First-principles data

Calculations on a neutral Zn vacancy (site 3 of 5) in CaZn5O6 in P3m1 (36-atom cell) with PBEsol+D3(BJ) (remark: doubtful: the moment doesn't fit the electron count, so bands are partly filled on this k-mesh) yield a computed largest spacing between adjacent energy levels near the Fermi level of 1.182 eV and a computed HOMO-LUMO energy gap ΔEHL of 0.000 eV.